DFT results

HfWNbC3 (space group P3m1)
functional: PBEsol
density of states within about 0.4 eV of the Fermi level: 0.344 states/eV per atom